Calculated properties

compound & system & functional & remark & 0/-1 CTL with respect to the VBM of Si [eV] \\
\hline
Si dangling bond (backed by three O) with added S near the interface of SiO2 on Si(001) & 3.1 Å into the amorphous SiO2 from interface 1 & HISS & one site in one model; a lower structure may be missing; the same calculation in HSE06 missed its lab check & 0.39 \\